γ-Cu$_{2}$V$_{2}$O$_{7}$, temperature: 300, grain: 50, mass of: V, mass: 180.9 / Boltzmann equation in r²SCAN+U, with V's mass set to 180.9 (remark: without scattering by spins) / directionally averaged κ$_{L}$ at 300 K from the r2SCAN+U phonon BTE with one element's mass altered 2.41 W m-1 K-1 / κ$_{L}$ along the highest-κ$_{L}$ direction with one element's mass modified (BTE, r²SCAN+U, 300 K) 3.27 W m-1 K-1 / κ$_{lat}$ along the lowest-conductivity axis (T = 300 K, BTE, r²SCAN+U, mass of one atomic species changed) 1.92 W m-1 K-1 / r²SCAN+U Boltzmann-transport phonon thermal conductivity anisotropy factor (maximum/minimum) at 300 K with one element's atomic mass altered 1.70 / mean lattice thermal conductivity κ$_{l}$ at 300 K with all elements monoisotopic and one assigned a different mass (Boltzmann transport, r2SCAN with a Hubbard U) 2.41 W m-1 K-1 / a-axis phonon thermal conductivity κ$_{ph}$ at T = 300 K (Boltzmann transport, r2SCAN with Hubbard U, one element's mass artificially changed) 2.92 W m-1 K-1
NdZnGa3 (I-4m2) / DFT-r2SCAN / volumetric mass density 7.27 g/cc / energy relative to competing phases 9 meV per atom / DOS at E$_{F}$ 0.25 per eV per atom
tetragonal Ag$_{2}$MnGeSe$_{4}$ (I-4, tetragonal) / DFT-HSE06 / calculated band gap 1.5 eV
orthorhombic NaGd$_{4}$S$_{5}$(001) (Immm, orthorhombic) / DFT-r2SCAN / surface energy per unit area 0.9 J/m^2
triclinic Cu$_{5}$O$_{2}$(AsO$_{4}$)$_{2}$ (P-1, triclinic) / HSE06, on the structure from r²SCAN+U / ion-clamped dielectric constant from the HSE06 hybrid functional 3.91
monoclinic CrTiNbSe$_{4}$ (Cm, monoclinic) / DFT-r2SCAN / volumetric mass density 5.91 g/cc / energy relative to competing phases 111 meV per atom / energy of cohesion 4.51 eV per atom / DOS at E$_{F}$ 0.37 per eV per atom
NaLaTa2O7 (I-4m2) / DFT-r2SCAN / volumetric mass density 6.54 g/cc / energy relative to competing phases 58 meV per atom / energy of cohesion 6.89 eV per atom
cubic SrPt$_{6}$P$_{2}$ (Pa-3, cubic), wavelength: 394, thickness: 10 / DFT-r2SCAN / color coordinate b* 3 / metric chroma (C*) 4 / α$_{sol}$ (flat surface) 45 % / daylight transmittance at a film thickness of 10 nm 27 % / width of the spectral range with hyperbolic behavior 0.00 eV / reflectance contrast between polarisations at 394 nm 0 points
orthorhombic CaFeO$_{3}$ / r²SCAN, by a search for non-collinear orders / total magnetic moment allowing for noncollinear order 3.89 μB per formula unit
monoclinic AgAlSeS (Cc, monoclinic) / HSE06+D3 / average volume per atom 22 Å³ per atom
cubic Cr$_{4}$SiS$_{8}$ (F-43m, cubic) / DFT-r2SCAN / net magnetic moment μ 0.0 μB per atom
Mo3Fe3C (Fd-3m) / DFT-r2SCAN / average volume per atom 12 Å³ per atom